Computed values

r2SCAN on r2SCAN+rVV10 geometries run on clean NiSi(010) slab (Miller indices referred to the Pnma cell with b shortest), C atom (bonded to 3 H and C) of intact adsorbed BuSH, adsorbed at a surface density of 0.89 × 10¹⁴ per cm² (remark: the thin slab distorts; the surface is metastable, as it has a lower form; at best metastable, as a reacted form is lower) finished: ground-state q_Bader(C) = 0.01 e